According to r2SCAN+rVV10, a shorted capacitor of tetragonal (P4mm) PbZr0.5Ti0.5O3 (001) between Rh-ended RhAl(001) electrodes (17 cation planes thick, ending in (Zr,Ti)O2, ordered alloy, CsCl-type RhAl strained to fit the film, abrupt single-domain model, at the interface that the polarization points toward) (remark: not checked against measurements; the electrode is strained by up to 5.2%) has an areal density of contacts between zirconium in the film and rhodium in the electrode of 12.6 per nm², a minimum distance between Zr in the film and Rh in the electrode of 2.76 Å, a mean contact distance between the film's zirconium and the electrode's rhodium atoms of 2.76 Å, an areal density of contacts between zirconium in the film and aluminum in the electrode of 3.1 per nm², a minimum distance between Zr in the film and Al in the electrode of 3.32 Å and a mean contact distance between the film's zirconium and the electrode's aluminum atoms of 3.32 Å.

According to r2SCAN+rVV10, the Rh(111)/Pca2_1-Hf0.5Zr0.5O2(111)/Rh(111) junction in short circuit (6 cation planes thick, ordered alloy, fcc Rh strained to fit the film, abrupt single-domain model, polarization counted from cubic fluorite, with 1 O added for each outermost cation at its top interface, polarized toward the top interface, at the interface that the polarization points away from) (remark: not checked against measurements) has an areal density of contacts between zirconium in the film and rhodium in the electrode of 15.5 per nm², a minimum distance between Zr in the film and Rh in the electrode of 2.96 Å and a mean contact distance between the film's zirconium and the electrode's rhodium atoms of 3.41 Å.